DFT results

ordered BaAgCuSe0.5S1.5 (Cm, monoclinic) by r2SCAN+SOC (remark: doubtful: the cell and its end members may not have kept one structure) => ΔE_mix vs. Cmme BaAgCuSe2 and Cmme BaAgCuS2 0.893 meV per atom